TaRuRhCu (F-43m) was studied in r²SCAN, where its density of states at the Fermi level with spin-orbit coupling equals 1.07 per eV per atom and its cohesive energy including spin-orbit coupling equals 6.00 eV/atom.

Within r²SCAN, Ti4RhPt3 (Pm) is found to have a density of states at the Fermi level with spin-orbit coupling of 0.56 per eV per atom and a cohesive energy including spin-orbit coupling of 5.86 eV/atom.

Within r²SCAN, HfGeTe (P4/nmm) is found to have a density of states at the Fermi level with spin-orbit coupling of 0.12 per eV per atom.

Within r²SCAN, Ir6ZnGa5 (Cmmm) is found to have a density of states at the Fermi level with spin-orbit coupling of 0.11 per eV per atom.